First-principles data

r²SCAN+rVV10 gives ZnEt2 adsorbed on bare anatase TiO2(101) (intact molecule, surface coverage 0.52 nm^-2) a shortest bond from adsorbate C to surface Ti of 2.58 Å, a shortest bond from adsorbate Zn to surface O of 2.08 Å and a largest Zn-C bond length change, adsorbed minus free molecule of 0.085 Å.